DFT results

Sn substituting for Nb in LiNbO2 (P63/mmc) (1 in 8) was studied in r²SCAN+rVV10 (remark: doubtful: the moment doesn't fit the electron count, so bands are partly filled on this k-mesh), where its net spin magnetisation per cell equals 0.875 Bohr magnetons and its highest spin moment of any atom equals 0.068 Bohr magnetons. Within r2SCAN meta-GGA, a neutral In vacancy (site 1 of 4) in monoclinic GaIn₄ScN₆ (Cm) (36-atom supercell) is found to have a net spin magnetisation per cell of 3 Bohr magnetons and a highest spin moment of any atom of 0.690 Bohr magnetons. A Pb substitutional on Ru in tetragonal Al₂Ru (I4/mmm) (with 11.1% lead) was studied in SCAN (remark: doubtful), where its net spin magnetisation per cell equals 0.149 Bohr magnetons and its highest spin moment of any atom equals 0.025 Bohr magnetons. Within r2SCAN meta-GGA, a neutral Br vacancy in Cs2PoBr6 (Fm-3m) (36-atom cell) is found to have a net spin magnetisation per cell of 1 Bohr magnetons and a highest spin moment of any atom of 0.370 Bohr magnetons. Within SOGGA, a neutral vanadium vacancy (5-fold site) in triclinic V₂NbTaO₁₀ (P1) (28-atom supercell) (remark: doubtful) is found to have a net spin magnetisation per cell of 1.002 Bohr magnetons and a highest spin moment of any atom of 0.846 Bohr magnetons. Within r2SCAN meta-GGA, a neutral Ge antisite on the Co site (14-fold site) in hexagonal Co₅FeGe₃ (P6₃/mcm) (36-atom supercell) (remark: doubtful) is found to have a net spin magnetisation per cell of 31.77 Bohr magnetons. A neutral Hg vacancy (site 2 of 2) in monoclinic HgCdMgS₃ (Cm) (24-atom supercell) was studied in TASK (remark: doubtful: the moment doesn't fit the electron count, so bands are partly filled on this k-mesh), where its net spin magnetisation per cell equals 1.778 Bohr magnetons and its highest spin moment of any atom equals 0.334 Bohr magnetons. Within HSE06 hybrid DFT, Pd substituting for Pb in rock-salt PbTe (Fm-3m) (1 in 16) (remark: doubtful) is found to have a net spin magnetisation per cell of 2 Bohr magnetons and a highest spin moment of any atom of 0.821 Bohr magnetons.